First-principles data

RbCa4AsO3 (P-6m2) / RPBE / direction-averaged hole mass m_h (harmonic mean) 2.221 m_e
SrBaZr2O6 (P4/mmm) / DFT (PBEsol) (remark: doubtful) / direction-averaged hole mass m_h (harmonic mean) 1.197 m_e
2H-Si₀.₅Ge₀.₅, (11-20)-plane biaxial strain: +2.4% / PET-OMAD-S (machine-learned potential) / strain energy E_s 12.73 meV/atom / average in-plane stress (σ_xx + σ_yy)/2 (tensile > 0) 3.866 GPa
Ga2AlP2Sb (Imm2), -2.25% biaxial strain in the (001) plane / HSE06+D3(BJ) / calculated bandgap 1.39 eV
D022 HfAl3 (I4/mmm) / PET-MAD-S 1.6 (machine-learned potential) / volume per atom 17.0 Å³/atom
Ta4NbHfC4 (C2/m) / DFT (PBE) / Hf-site bond length averaged over the 6 nearest neighbours 2.294 Å
SnC₃ (P-4m2) / PET-OMAD-S (machine-learned potential) / elastic stiffness constant C44 154.1 GPa / Poisson's ratio from the Hill-averaged bulk and shear moduli 0.251 / calculated Vickers hardness (empirical relation) 18.03 GPa / v_L (polycrystal) 7.539 km/s / polycrystalline shear wave velocity 4.345 km/s / Debye temperature (elastic) 663.3 K
LiAsO3 (R3m) / PBE+D3(BJ) / density ρ 2.850 g cm⁻³ / mean nearest-neighbor separation 1.717 Å / unit-cell parameter a 5.711 Å / As-site bond length averaged over the 3 nearest neighbours 1.670 Å; vs experiment: LiAsO3 (C2/c): density 3.66 g/cm³ (single crystal, pycnometry)
WNb₂Zr₃N₆ (Cmmm) / PET-OMat-S (machine-learned potential) / formation energy -1.18 eV atom⁻¹
ZnBe₃O₄ (I-42m), (001)-plane biaxial strain: +1% / DFT (PBEsol) / unit-cell parameter a 4.066 Å / unit cell dimension c 7.762 Å / density ρ 4.047 g cm⁻³ / mean nearest-neighbor separation 1.699 Å / shortest O–neighbor distance in the first coordination shell 1.656 Å / first-shell O bond distance (max.) 1.692 Å
AlGa₂N₂As (P3m1) / DFT (PBEsol) / D(E) averaged from about 0.4 eV below to about 0.4 eV above E_F 0.126 states/eV per atom
PbHg₂S₂Se (I-4m2) / PBE+D3(BJ) / calculated bandgap 0.56 eV
WSTe, freestanding sheet / HSE06 hybrid DFT (remark: doubtful) / EA 2.85 eV
Cd₂MgSe₃ (P2₁), -0.5% uniaxial deformation along [010] / mBJ / electron band mass 0.22 m_e
ZrSSe, freestanding sheet, cell parameters taken from PtSSe / WC (remark: doubtful) / valence band maximum below the vacuum level 5.71 eV
BiSbSTe₂ (R3m), (0001)-plane biaxial strain: -1.2% / PBE+D3(BJ) / direction-averaged hole mass m_h (harmonic mean) 0.182 m_e / strain energy E_s 2.059 meV/atom / average in-plane stress (σ_xx + σ_yy)/2 (tensile > 0) -0.948 GPa